r²SCAN+rVV10 predicts that CmBr3·6H2O [#13] has a volume of 12 Å³/atom.
r²SCAN+rVV10 predicts that C13H12N2O2 [#4] has a nearest-neighbour H–N distance of 1.01 Å, a nearest-neighbour C–H distance of 1.08 Å, a nearest-neighbour O–N distance of 1.23 Å, a nearest-neighbour C–N distance of 1.36 Å and a shortest C–C distance of 1.38 Å.
DFT-r2SCAN gives Rh5TiZn4 [#123] a perceptual lightness L* of 76, a CIE 1976 a* coordinate of -1, a b* (CIELAB color) of 1 and a CIELAB chroma of 1.
DFT-r2SCAN predicts that Ti3V3Sn2 [Pmm2] has a N(EF) with SOC of 0.84 per eV per atom.
r²SCAN+rVV10 gives ORb4Se [#70] a ⟨q_Bader⟩(Rb) of 0.75 e, a ⟨q_Bader⟩(O) of -1.52 e and a ⟨q_Bader⟩(Se) of -1.49 e.
DFT-r2SCAN predicts that Mo5V6W [#71] has a free-carrier plasma frequency of 7.29 eV, a root-mean-square Fermi velocity of 6.89 ×10⁵ m/s, a figure of merit ρ0λ of 6.75 ×10⁻¹⁶ Ω m², an ωp,min of 6.82 eV, an ωp,max of 7.71 eV and a product of resistivity and electron mean free path along the most favourable axis of 6.07 ×10⁻¹⁶ Ω m².
DFT-r2SCAN gives ScRu6Ga5 [Immm] a nearest-neighbour Ru–Ga distance of 2.57 Å and a nearest-neighbour Sc–Ru distance of 2.69 Å.
r²SCAN+rVV10 gives ordered BaTe0.5Se2.5 [#8] an elastic stiffness constant C46 of -11.2 GPa.
DFT-r2SCAN predicts that LaRuSn2 [#11] has a Sn 5s electron count per atom (filled states) of 1.3, a normalized first moment of the occupied Sn 5s projected density of states about EF of -7.80 eV, a Sn 5p electron count per atom (filled states) of 2.6 and a normalized first moment of the occupied Sn 5p projected density of states about EF of -2.87 eV.
DFT-r2SCAN gives Ge2IrNi [#26] an ε″ (interband, 0.5 eV) of 28, an ε″ (interband, 0.75 eV) of 20, an ε″ (interband, 1 eV) of 22, an ε″ (interband, 1.25 eV) of 30, an ε″ (interband, 1.5 eV) of 28 and an ε″ (interband, 2 eV) of 21.
DFT-r2SCAN gives ordered CaIr2Ga1.5Al0.5 [#115] a reflectance at a wavelength of 450 nm of 58 %, a reflectance at a wavelength of 550 nm of 57 %, a reflectance at a wavelength of 633 nm of 57 % and a reflectance at a wavelength of 650 nm of 57 %.
DFT-HSE06 gives RbTl2SeF [P21/m] a theoretical Eg^dir of 1.55 eV, a theoretical band-gap energy (incl. SOC) of 1.32 eV and a theoretical minimum direct band gap with spin-orbit coupling of 1.40 eV.
r²SCAN+U gives F6FeSr [#166] a perceptual lightness L* of 34, a CIE 1976 a* coordinate of -2, a b* (CIELAB color) of 13 and a CIELAB chroma of 13.
DFT-r2SCAN gives ZrNi4Si2 [P42/mnm] a DOS(EF) of 0.70 per eV per atom.
DFT-r2SCAN gives ScTaCr4 [F-43m] a small-sphere absorption in water over the 400–700 nm range of 9.9 μm²/μm³ and a small-sphere absorption in water over the 700–1350 nm range of 2.3 μm²/μm³.
r²SCAN with spin–orbit coupling gives C20H22O4 [#5] a valence-band spin splitting Δv of 0.00 meV and a conduction band spin-splitting energy of 0.00 meV.
DFT-r2SCAN gives MgMo2Si2 [P4/mbm] a Mo 4d partial density of states at the Fermi level per eV per Mo atom of 0.30 and a Si 3p partial density of states at the Fermi level per eV per Si atom of 0.039.
r²SCAN shifted to the HSE06 gap predicts that lutetium oxysulfate [#15] has a direct absorption edge (α = 1 μm⁻¹) of 7.34 eV, a theoretical absorption onset relative to the band gap of 0.07 eV, a direct absorption edge (α = 10 μm⁻¹) of 7.54 eV, an α_direct at λ = 589 nm of 0.00 per μm and a theoretical maximum power conversion efficiency of a 0.5 μm thick solar cell from direct absorption of 0.0 %.
r²SCAN shifted to the HSE06 gap predicts that magnesium metaphosphate [#15] has a long-wavelength index of refraction of 1.59, an ε_inf of 2.53, an index of refraction n for 589 nm light of 1.60, a long-wavelength birefringence of 0.025, a 589 nm birefringence of 0.026 and an Abbe coefficient of 90. Experimentally, MgP2O6 (amorphous) has a refractive index of 1.4974 (at 546.06 nm, melt-quenched glass).
r²SCAN+U predicts that F5O7V6 [#1] has a nearest-neighbour V–O distance of 1.79 Å and a nearest-neighbour V–F distance of 2.02 Å.
DFT-r2SCAN gives LaPd2PtSi [P4mm] an average Bader volume of La of 20.2 Å³, an average Bader volume of Pd of 19.6 Å³, an average Bader volume of Pt of 23.4 Å³ and an average Bader volume of Si of 11.6 Å³.
r²SCAN+rVV10 predicts that La6NiOs2Br3 [C2/m] has a ρλ figure of merit along the worst transport axis of 308 ×10⁻¹⁶ Ω m².
DFT-r2SCAN gives Nd2Fe15Co2 [R-3m] a Nd site magnetic moment without 4f moments of -0.36 Bohr magnetons and a Co site magnetic moment without 4f moments of 2.05 Bohr magnetons.
r²SCAN+U predicts that O12V5 [#1] has a hull distance of 67 meV per atom and a ρ of 3.98 g/cm³.